Calculated properties

When the band of the O-C stretch of CH3 bonded to O (mixed with the Hf-O stretch of O bonded to C and Hf; the highest in wavenumber of 3 such; one mode per cell) at the reacting site after the step O-H* + Hf(OMe)4 → O-Hf(OMe)3* + MeOH on α-cristobalite SiO2(101) with 4.9 single silanols per nm² (1.6 nm² cell) is calculated with rev-vdW-DF2 (remark: not checked against measurements; the product may have lower forms), the infrared intensity (per cell, field normal to the surface) is 160 km/mol.
We ran HSE06 on r²SCAN+rVV10 geometries on Pca2₁ Hf0.5Zr0.5O2 with 6.25% Gd on cation sites, compensated by vacancies on 1.56% of O sites (biaxially strained (-2%) (001) film, single Hf15Zr15Gd2O63 SQS, coherent polarization reversal by exchange of the polar and nonpolar spacer layers) (remark: 4f levels left out) and found that its calculated band gap (at the transition state) is 5.1 eV.
We ran HSE06 on r²SCAN geometries on the 24 Ga atoms in low-density amorphous InGaZnO4 (4.75 g/cm³) (no defects, quench #1) (remark: such values missed their lab check; a learned potential made the glass) and found that its mean size of the quadrupole coupling C_Q of ⁷¹Ga (over all) is 18.0 MHz and its mean size of the quadrupole coupling C_Q of ⁷¹Ga (over the 22 bonded to 4 O) is 18.5 MHz.
We ran rev-vdW-DF2 on the reaction RhI* → Rh* + I* on Si-terminated MnP-type RhSi(011) (axes b < a < c) (remark: this method puts whole depositions too far uphill) and found that its reaction energy (each species adsorbed separately) is 0.58 eV.
When the reaction C2H5O* + H* → EtOH at a full inhibitor layer of ethanol (bound by EtOH + OH* → C2H5O* + H2O; 5.9 per nm²) on amorphous HfO2 with 6.7 OH per nm² (1.19 nm² cell) is calculated with ωB97M-V//r²SCAN+rVV10 (remark: r2SCAN+rVV10 missed its lab check on layers' densities and losses; one patch of a glass that a learned potential made), the activation barrier is 0.62 eV, the reaction energy (to the adsorbed products) is 0.15 eV, the reaction energy (to the separated products) is 1.12 eV and the desorption energy of the gaseous product is 0.97 eV.
When an O atom (bonded to 3 Ga; 3.05 Å from the defect) at an O vacancy holding two H (charge +2; as one H on metal and a hydroxyl; the missing O was bonded to 3 Ga; nearest metals Ga at 1.8 Å, Ga at 1.8 Å, Ga at 2.6 Å, Ga at 3.1 Å and Ga at 3.5 Å) in amorphous form of Ga2O3 is calculated with DFT (r2SCAN) (remark: not checked against measurements; a learned potential made the glass; without the cell's charged background, about 0.2 eV higher per unit of positive charge; with the core hole its sign may differ), the initial-state O 1s binding-energy shift (relative to its element's mean in the defect-free film) is 0.02 eV and the initial-state O 1s binding-energy shift (relative to the same atom without the defect) is 0.35 eV.
When zirconium-doped tetragonal-phase HfO2 (P42/nmc), doping level 75% of cation sites (σ = 0, single SQS configuration, Zr24Hf8O64) is calculated with DFT (LDA), the calculated band gap (counting any defect levels) is 4.1 eV.
When the reaction aniline → NHPh* + H* (by N-H scission) on hydroxylated wurtzite ZnO(0001) (5.6 bridging OH/nm²) (cell footprint 1.08 nm²) is calculated with r²SCAN+rVV10 (remark: the polar slab has an unscreened field), the length of the new H-O bond in the product is 1.04 Å and the length of the new N-Zn bond in the product is 2.05 Å.
We ran DFT (r2SCAN) on non-defect O atom near the interface of a-InGaZnO4 with an a-SiO2 overlayer (interface model 2) (1.7 Å into the amorphous SiO2 from interface 1, total charge +1, reaction: O-H → H on another O, sought towards the channel's middle) (remark: one path at one site in one model; the start is hardly a minimum; only H's modes are counted, with one too many at the saddle; not checked against measurements) and found that its zero-point correction to the forward barrier (with hydrogen) is -0.031 eV, its zero-point correction to the forward barrier (with deuterium) is -0.022 eV, its zero-point correction to the reverse barrier (with hydrogen) is -0.062 eV, its zero-point correction to the reverse barrier (with deuterium) is -0.044 eV, its zero-point correction to the reaction energy (with hydrogen) is 0.030 eV and its zero-point correction to the reaction energy (with deuterium) is 0.021 eV.
When the loss of H⁻ from AlHI2 on gas-phase electron attachment to leave neutral AlI2 is calculated with ωB97M-V//ωB97X-D3(BJ) (remark: not checked against measurements), the thermochemical threshold energy at 0 K is 2.67 eV.
We ran HSE06 at r²SCAN's lattice on the C–O complex (C_Si–O_i) in elemental silicon-I (q = 0, point group Cs) and found that its mean distance from O to 2 Si neighbours (for the defect's O, 64-site cell, one k-point) is 1.615 Å and its mean distance from C to 4 Si neighbours (for the defect's C, 64-site cell, one k-point) is 2.000 Å.
When the gas-phase dissociation dmap⁺ (rearranged) → CH2NMe2⁺ + MeCHO (parent molecule: 1-dimethylamino-2-propoxyl radical) is calculated with ωB97M-V//ωB97X-D3(BJ) (remark: not checked against measurements), the dissociation energy at 0 K is 0.71 eV.